DFT results

monoclinic hafnium oxide (P21/c, #14), S_{O} center, O site, CN = 3 (Hf), d_avg = 2.08 Å, M = 0 μB (q = +6), 1 μB (q = +5), metastable at q = +6 by DD-r²SCAN (remark: it has rearranged away from the named sites; the same atoms are lower as another defect; one charge is never the lowest (negative U); an unsure charge correction; the host also self-traps holes; such values missed their lab check) → vertical photoionization energy (hole release from charge +6) 4.21 eV